Calculated properties

* amorphous indium gallium zinc oxide with an atomic ratio of In:Ga:Zn = 2:1:3, O atom (bonded to 2 In and 2 Zn; 2.43 Å from the defect) at interstitial H (charge +1; as a hydroxyl; nearest metals Zn at 2.5 Å, In at 2.7 Å, In at 2.7 Å, In at 2.7 Å and Zn at 2.9 Å): r²SCAN (remark: not checked against measurements; a learned potential made the glass; includes a lasting rearrangement of the glass; without the cell's charged background, about 0.2 eV higher per unit of positive charge; with the core hole its sign may differ) O 1s binding energy shift in the initial-state approximation, relative to the O mean in the pristine film -0.41 eV, initial-state O 1s core-level binding energy shift relative to the same atom in the defect-free structure 0.04 eV
* cubic boron monoarsenide (#216), carbon-for-arsenic substitution, charge -1, no free-carrier scattering, 1e20 defects/cm³: r2SCAN + T-matrix and Boltzmann transport (remark: this method missed its lab check on dopants that give free carriers) lattice thermal conductivity κL at 200 K 298 W/mK, lattice thermal conductivity κL at 400 K 180 W/mK, lattice thermal conductivity κL at 600 K 140 W/mK